Q: What does DFT-r2SCAN give for monoclinic LuScO2Cl2 (P2/m)?
A: The ion-clamped dielectric constant (r²SCAN) is 3.52.

Q: What does DFT-r2SCAN give for tetragonal CuAlSiSe4 (I-4)?
A: The ion-clamped dielectric constant (r²SCAN) is 6.92.

Q: What does DFT-r2SCAN give for alpha-zinc pyrovanadate?
A: The ion-clamped dielectric constant (r²SCAN) is 4.15.

Task: estimate the DFT-r2SCAN result for chalcopyrite ZnSiSb2.
Answer: ion-clamped dielectric constant (r²SCAN) 14.39